| Formula | Symmetry | Case | Method | Remark | Result |
|---|---|---|---|---|---|
| Sr₂PdGa | R3m | - | r²SCAN+rVV10 | - | formation energy -0.55 eV per atom |
| KIrSe2 | P-3m1 | (0001) surface | DFT-r2SCAN | may be polar | γ_surf 1.02 J/m2 |